Calculated properties

- amorphous In-Ga oxide (In:Ga = 1:1), Ga atom (bonded to 5 O; 4.00 Å from the defect) at an O vacancy (charge 0; the missing O was bonded to 1 In and 2 Ga; nearest metals In at 1.3 Å, Ga at 1.6 Å, In at 3.5 Å, Ga at 3.5 Å and Ga at 3.5 Å): r2SCAN (remark: such values missed their lab check; a learned potential made the glass; includes a lasting rearrangement of the glass) ⁷¹Ga quadrupolar coupling constant C_Q -14.9 MHz, EFG asymmetry parameter η 0.85
- bare amorphous Al2O3, etch step CHF3(g) → CF2 (near the surface, with no covalent bond to it) + F (on 1 Al) + H (on 1 O) (CHF3 breaking its C-F bond), 1.11 nm² cell: r2SCAN+rVV10 (remark: not checked against measurements; one patch of a glass that a learned potential made) E_ads = E(surface + reactant) − E(surface) − E(reactant) -0.65 eV, reaction energy from separated reactants to product -0.32 eV
- HCHO* on Ru(0001) bearing 1.9 pre-adsorbed 1,3-cyclohexadiene (chd) molecules per nm², 1.59 nm² cell, chd: 1,3-cyclohexadiene: RPBE//rev-vdW-DF2 (remark: the same calculation in rev-vdW-DF2 missed its lab check on clean surfaces; the clean surface's cell may differ in width) ΔΔE_ads vs. clean surface (positive = weaker binding) 0.08 eV
- amorphous In-Ga-Zn oxide (In:Ga:Zn = 5:1:6), O atom (bonded to 3 In; 2.91 Å from the defect) at an O vacancy (charge +2; the missing O was bonded to 2 In and 2 Zn; nearest metals Zn at 2.1 Å, In at 2.2 Å, In at 2.6 Å, Zn at 2.8 Å and Zn at 3.1 Å): r2SCAN (remark: such values missed their lab check; a learned potential made the glass) electric quadrupole coupling constant C_Q of the O-17 nucleus 5.49 MHz, EFG asymmetry parameter η 0.13